In5AlP4As2 (Cm) by MACE-MPA-0 (machine-learned potential) => Debye characteristic temperature from elastic data 276.5 K
PtCuAl (P3m1, no. 156) by DFT-PBEsol => Debye characteristic temperature from elastic data 318.3 K
TaNbC2 (P4/mmm, no. 123) by DFT-r2SCAN => Debye characteristic temperature from elastic data 636.1 K
TaRu2Co (P4/mmm, no. 123) by DFT-PBEsol => Debye characteristic temperature from elastic data 444.8 K